First-principles data

Calculations on Mg₂Cl₃Br (Pmm2, no. 25) with GLLB-SC yield a CBM effective mass of 0.42 m₀.